Simulation summary

tetragonal MgVRh4Ga2 (space group P4/mmm, tetragonal) by MACE-MPA-0 (machine-learned potential) -> second-order elastic constant C44 91.95 GPa, Voigt-Reuss-Hill Poisson ratio ν_VRH 0.336, polycrystalline longitudinal sound velocity 5.225 km s⁻¹, polycrystalline shear wave velocity 2.597 km s⁻¹, Debye temperature derived from elastic moduli 358.8 K
tetragonal Hf2ZrNi4Sb4 (space group I-42m, tetragonal) by MACE-MPA-0 (machine-learned potential) -> second-order elastic constant C44 58.79 GPa, Voigt-Reuss-Hill Poisson ratio ν_VRH 0.276, polycrystalline longitudinal sound velocity 4.779 km s⁻¹, polycrystalline shear wave velocity 2.658 km s⁻¹, Debye temperature derived from elastic moduli 323.8 K
rhombohedral TlIn4I5 (space group R-3m, rhombohedral) by PET-OMat-S (machine-learned potential) -> second-order elastic constant C44 10.00 GPa, Voigt-Reuss-Hill Poisson ratio ν_VRH 0.334, polycrystalline longitudinal sound velocity 2.018 km s⁻¹, polycrystalline shear wave velocity 1.006 km s⁻¹, Debye temperature derived from elastic moduli 95.22 K
HfW3C2N2 (space group R-3m), on the lattice of HfTi3C2N2 by PET-OMat-S (machine-learned potential) -> second-order elastic constant C44 149.0 GPa, Voigt-Reuss-Hill Poisson ratio ν_VRH 0.413, polycrystalline longitudinal sound velocity 5.301 km s⁻¹, polycrystalline shear wave velocity 2.042 km s⁻¹, Debye temperature derived from elastic moduli 314.9 K